Computed values

Within PBEsol (partly with r2SCAN force constants) + T-matrix, Ga on C's site in 3C-SiC (F-43m) (charge -1) (remark: not checked against measurements; the defect's scattering is probably a little low; a weak resonance can come from the cell's size) is found to have a resonant phonon-scattering frequency of 4.5 THz.
the reaction Rh(C2H4)2(Cp)* → Rh(C2H4)(Cp)* + C2H4* on Rh(111) precovered with 1.3 (Cp) per nm² (cell cross-section 1.57 nm^2) was studied in harmonic transition-state theory on r2SCAN+rVV10//rev-vdW-DF2 (remark: the same calculation in rev-vdW-DF2 missed its lab check on clean surfaces' barriers; the slab's lower magnetic state isn't used; may be too fast, as any rise to the separated fragments isn't counted), where its log10 of the forward rate constant in s⁻¹ (200 °C) equals 2.6, its log10 of the forward rate constant in s⁻¹ (300 °C) equals 4.7 and its log10 of the forward rate constant in s⁻¹ (400 °C) equals 6.3.
Within CCSD(T)//ωB97X-D3(BJ), gaseous Ru(allyl)(CO) (name: (allyl)(carbonyl)ruthenium) (remark: not checked against measurements; a ground state's spin is unsure) is found to have an adiabatic electron affinity of 1.27 eV and an anion vertical detachment energy of 1.41 eV.
Within rev-vdW-DF2//r2SCAN+rVV10, the reaction 1/2 F2(g) → F(surface) on Mo(110), with half a layer of O in threefold hollows (2×1), after adsorbing 7.2 F per nm² (1.12 nm² cell) (remark: r2SCAN+rVV10 missed its lab check; a rebuilt layer, which a real surface needn't reach) is found to have a mean reaction energy (from zero up to this coverage) of -3.72 eV and a mean reaction energy (from 3.6 per nm² up to this coverage) of -3.64 eV.
Within PBEsol (partly with r2SCAN force constants) + T-matrix and Boltzmann transport, Sb on the B site in cubic BN (BTE-RTA at 300 K, neutral defect density of 1e20 cm^-3) (remark: the same calculation in r2SCAN missed its lab check; from a small supercell, whose images affect the defect strongly) is found to have a phonon frequency (below which 50% of the heat is carried) of 11 THz and a phonon mean free path (below which 50% of the heat is carried) of 61 nm.
A Zn atom (bonded to 4 O at 1.94 to 1.98 Å) in amorphous Ga-Zn oxide (Ga:Zn = 1:2) (defect-free, quenched sample 2) was studied in HSE06 on r2SCAN geometries (remark: such values missed their lab check; a learned potential made the glass), where its quadrupole coupling C_Q of ⁶⁷Zn equals -23.6 MHz.
an individual Fe adatom on monolayer graphene was studied in DFT (PBEsol) (remark: the same calculation in r2SCAN+rVV10 missed its lab check on barriers; assumes that the spin changes freely along the path; functionals disagree on its spin), where its hopping diffusion barrier in the easiest direction equals 0.799 eV.
one Re atom on free-standing pristine monolayer 1T-ZrS2 (where it lands, in a periodic sheet of 48 atoms) was studied in HSE06+rVV10 on r2SCAN+rVV10 geometries, where its highest filled level relative to the vacuum (on the atom's side) equals -5.83 eV and its lowest empty level relative to the vacuum (on the atom's side) equals -4.99 eV.
Within r2SCAN+rVV10 with HSE06 band edges, a Co interstitial in greenockite (CdS) (remark: a lower state may be missing; less sure for a partly filled d or f shell) is found to have a transition level above valence band (+2/+1) of 0.84 eV and a transition level below conduction band (+2/+1) of 1.39 eV.
Within B2GP-PLYP-D3(BJ)//ωB97X-D3(BJ), the gas-phase dissociative ionization e⁻ + AcOEt → CH3C(O)OCH2 + CH3⁺ + 2 e⁻ (parent molecule: ethyl acetate) (remark: this method's mean absolute error is over its lab check's limit; a structure keeps a stray imaginary mode) is found to have a thermochemical threshold energy at 0 K of 13.47 eV.
Within ωB97M-V//ωB97X-D3(BJ), the gas-phase ion-pair formation e⁻ + SnMe3(SiH3) → SnMe2(SiH3)⁺ + CH3⁻ + e⁻ (remark: not checked against measurements) is found to have a thermochemical threshold energy at 0 K of 9.26 eV.
An In atom (bonded to 5 O; to 6 O without the defect; 2.42 Å from the defect) at an O vacancy (charge +2; the missing O was bonded to 3 In and 1 Zn; nearest metals Zn at 1.9 Å, In at 2.3 Å, In at 2.4 Å, In at 2.6 Å and In at 3.4 Å) in a-In–Ga–Zn–O with cation ratio In:Ga:Zn = 3:1:2 was studied in r2SCAN meta-GGA (remark: not checked against measurements; a learned potential made the glass; includes a lasting rearrangement of the glass; without the cell's charged background, about 0.2 eV higher per unit of positive charge; with the core hole its sign may differ), where its initial-state In 1s binding-energy shift (relative to its element's mean in the defect-free film) equals 0.21 eV and its initial-state In 1s binding-energy shift (relative to the same atom without the defect) equals 0.47 eV.
the gas-phase dissociative ionization e⁻ + Ru(CO)4(SMe2) → Ru(CO)4⁺ + Me2S + 2 e⁻ was studied in B2GP-PLYP-D3(BJ)//ωB97X-D3(BJ) (remark: not checked against measurements), where its thermochemical threshold energy at 0 K equals 9.05 eV.
Within LAK on r2SCAN geometries, an O atom (bonded to 3 In at 2.06 to 2.11 Å) in a-In–Ga–Zn–O with cation ratio In:Ga:Zn = 4:1:1 (quenched, defect-free, sample ID 1) (remark: such values missed their lab check; a learned potential made the glass) is found to have a quadrupole coupling C_Q of ¹⁷O of 4.31 MHz.
the tetragonal polymorph of ZrO2 (P42/nmc) with cerium replacing 6.25% of the host cations (epitaxially strained to the (111) plane of the polar phase at +2% biaxial strain, in its own lowest-energy orientation, single Zr30Ce2O64 SQS) was studied in DFT (PBEsol) (remark: the same calculation in r2SCAN+rVV10 missed its lab check; the tetragonal cell is distorted, and is tetragonal only on average; linear only in small fields), where its mean static permittivity (at fixed strain) equals 54.0, its static permittivity normal to the film (at fixed strain, with its fourfold axis at about 55° to the film's normal) equals 40.2, its lowest principal static permittivity (at fixed strain) equals 22.0, its middle principal static permittivity (at fixed strain) equals 47.3 and its highest principal static permittivity (at fixed strain) equals 92.7.
A free-standing 4.98 nm thick (111) film of Ag (Fm-3m, No. 225) (21 monolayers, 300 K, transport along [1-21]) was studied in r2SCAN meta-GGA (remark: not checked against measurements), where its ballistic conductance per width equals 53.9 G₀/nm, its ballistic conductance per cross-sectional area equals 0.840 ×10¹⁵ S/m², its ratio to the bulk's ballistic conductance per area equals 0.968 and its ratio to the bulk's conductivity (at the same constant relaxation time) equals 0.945.
Within r2SCAN+rVV10, a Mo atom (in ClMoO2; bonded to 2 O and Cl, and to O of the surface) of the adsorbed product of the step O-SiMe3* + MoO2Cl2 → O-MoO2Cl* + SiMe3Cl (earlier: SiMe3(NMe2) binds at O-H and loses NMe2 as HNMe2) on OH-terminated α-cristobalite SiO2(101) bearing 4.9 single Si–OH groups per square nanometer (adsorbed at a surface density of 0.61 × 10¹⁴ per cm²) (remark: the product may have lower forms) is found to have a shortest bond length Mo-O of 1.67 Å, a longest bond length Mo-O of 1.70 Å, a bond length Mo-Cl of 2.28 Å, a bond length Mo-O (to the surface) of 1.86 Å and a height above the adsorbate-free surface's top heavy atom of 1.4 Å.
the dissociation of SiH2Cl2* into SiH2Cl* and Cl* on the Si-terminated CoSi2(111) surface precovered with 16.1 Si atoms/nm² (cell cross-section 1.12 nm^2) was studied in optB88-vdW//rev-vdW-DF2 (remark: the same calculation in rev-vdW-DF2 missed its lab check on clean surfaces' barriers), where its activation barrier from the adsorbed reactant equals 0.72 eV, its reverse activation barrier from the separately adsorbed products equals 1.56 eV and its energy of the transition state relative to the gas-phase reactant equals 0.30 eV.
the H2S/monoclinic ZrO2(001) adsorption system, bare surface (adsorbed without dissociation, 0.93/nm²) was studied in ωB97M-V//r2SCAN+rVV10 (remark: not checked against measurements; the surface is metastable, as it has a lower form; at best metastable, as a reacted form is lower in r2SCAN+rVV10), where its adsorption energy (negative if bound) equals -0.94 eV.
Mo(CO)6 adsorbed on a full inhibitor layer of aniline (bound by aniline → C6H6N* + ½ H2; 2.0 per nm²), less one molecule per cell, on W (110), bare (simulation cell cross-section 1.48 nm²) was studied in rev-vdW-DF2//r2SCAN+rVV10 (remark: not checked against measurements; the adsorbed molecule has taken so much charge that it has all but reacted), where its molecular adsorption energy (negative if bound) equals -4.87 eV.
the elementary step CH3CCHC* → CH2CCHC* + H* at the Al/Ir-terminated (110) surface of IrAl was studied in optB88-vdW//rev-vdW-DF2 (remark: not checked against measurements), where its reaction energy (each species adsorbed separately) equals -0.12 eV.
Within scalar-relativistic CCSD(T), an isolated pair of neutral Ta and Tl atoms (lowest electronic state found, head-on collision, by centre-of-mass energy) (remark: not checked against measurements) is found to have a distance of closest approach (at 300 eV) of 1.023 Å.
gaseous Ti(NH2)2(NMe2)⁺ (singlet, cation of: diamido(dimethylamido)titanium) was studied in ωB97X-D3(BJ), where its Hirshfeld charge on the Ti atom equals 0.83 e, its Hirshfeld charge on each amido ligand equals -0.01 e and its Hirshfeld charge on the dimethylamido ligand equals 0.18 e.
Within HSE06 hybrid DFT, a Ga atom (bonded to 3 N at 1.97 to 2.10 Å and 1 Ga at 2.67 Å; 1.8 Å from the defect's centre; 5.8 Å into the GaN from the interface at the Ga face (0001) of GaN) at an N vacancy (charge -1; 5.9 Å into the GaN from the interface at the N face (000-1) of GaN) in a stack of SiO2 on the polar faces of GaN (remark: one small model of the interface) is found to have an intrinsic-atomic-orbital (IAO) charge of Ga (ground state) of 0.55 e.
Tricarbonyl(1,3-cyclohexadiene)ruthenium adsorbed on a full inhibitor layer of pyridine (bound by pyridine → C5H4N* + ½ H2; 4.5 per nm²) on bare TiN(100) (1.78 nm² cell, gas at 10 Pa) was studied in transition-state theory on optB88-vdW//r2SCAN+rVV10 (remark: not checked against measurements; its electronic state is in doubt; with estimated vibrations), where its log10 of the equilibrium fractional coverage by the intact molecule, ignoring reactions (250 °C) equals -8.5.
the gas-phase dissociative ionization e⁻ + TiCpCl → TiCp + Cl⁺ + 2 e⁻ was studied in PBE0-D3(BJ)//ωB97X-D3(BJ) (remark: not checked against measurements; a ground state's spin is unsure), where its thermochemical threshold energy at 0 K equals 18.41 eV.
the gas-phase oxygen transfer Ru(dmbd)(CO)2 + N2O → RuO(dmbd)(CO)2 + N2 (dmbd: 2,3-dimethylbutadiene) was studied in transition-state theory with Eckart tunneling on PBE0-D3(BJ)//ωB97X-D3(BJ) (remark: the same calculation in ωB97M-V missed its lab check on rates; spin-contaminated; part of the path wasn't followed, so the barrier may be higher), where its log10 of the rate constant in cm³ molecule⁻¹ s⁻¹ (100 °C, high-pressure limit) equals -26.9, its log10 of the rate constant in cm³ molecule⁻¹ s⁻¹ (200 °C, high-pressure limit) equals -24.1, its log10 of the rate constant in cm³ molecule⁻¹ s⁻¹ (300 °C, high-pressure limit) equals -22.2 and its log10 of the rate constant in cm³ molecule⁻¹ s⁻¹ (400 °C, high-pressure limit) equals -20.9.
The etch step (*Si)3Si• + Br2(g) → (*Si)3SiBr + Br(g) (the dangling bond taking Br from Br2) on Si(111), with one H on each top Si atom (1.15 nm² cell) was studied in HSE06-D3(BJ)//r2SCAN+rVV10 (remark: its k-points omit Γ, so the gap may be too wide), where its computed gap of the thin slab with its surface states (before the step) equals 1.49 eV, its highest occupied level of the slab (before the step, relative to vacuum) equals -5.30 eV, its lowest unoccupied level of the slab (before the step, relative to vacuum) equals -3.80 eV, its computed gap of the thin slab with its surface states (after the step, with any gaseous product gone) equals 1.85 eV, its highest occupied level of the slab (after the step, with any gaseous product gone, relative to vacuum) equals -5.50 eV and its lowest unoccupied level of the slab (after the step, with any gaseous product gone, relative to vacuum) equals -3.65 eV.
Within PBE0-D3(BJ)//ωB97X-D3(BJ), the gas-phase dissociative electron attachment e⁻ + Hf(MeCp)(NMe2)2 → Hf(MeCp)(NMe2)⁻ + NMe2 (remark: not checked against measurements) is found to have a thermochemical threshold energy at 0 K of 3.57 eV.
The complex formed by a Si-on-N antisite defect and Mg on the Si site in beta-Si3N4 (charge -2, C1 but nearly Cs symmetry, local vibrational mode: the 3rd highest of 4 found about its light atoms, mostly of atoms other than the defect's Mg) was studied in r2SCAN meta-GGA (remark: further local modes may be missing; may lie within the host's longitudinal optical band), where its share of the mode's kinetic energy (on an N 1.94 Å from the defect's Mg, the higher in share of 2 such) equals 0.47, its share of the mode's kinetic energy (on an N 1.94 Å from the defect's Mg, the lower in share of 2 such) equals 0.27, its share of the mode's kinetic energy (on a nearby Si, the highest in share of 3 such) equals 0.06, its share of the mode's kinetic energy (on a nearby Si, the 2nd highest in share of 3 such) equals 0.04 and its share of the mode's kinetic energy (on a nearby Si, the 3rd highest in share of 3 such) equals 0.03.
Within scalar-relativistic PBE0, a free pair of neutral vanadium and gallium atoms (lowest-energy state found, with respect to the isolated atoms) (remark: not checked against measurements) is found to have an interaction energy (0.6 Å apart) of 640.6 eV, an interaction energy (0.7 Å apart) of 374.0 eV, an interaction energy (0.8 Å apart) of 232.7 eV, an interaction energy (0.9 Å apart) of 149.0 eV, an interaction energy (1 Å apart) of 95.19 eV and an interaction energy (1.1 Å apart) of 60.60 eV.
polar o-ZrO2 with 6.25% of the cations replaced by Si ((111) epitaxial film, -1% biaxial strain, alloy modeled by one Zr30Si2O64 SQS) was studied in r2SCAN+rVV10, where its effective coordination number of Si equals 4.9, its mean bond length of Si equals 1.735 Å, its effective coordination number of Zr equals 6.4, its mean bond length of Zr equals 2.126 Å, its effective coordination number of O equals 3.0 and its mean bond length of O equals 2.079 Å.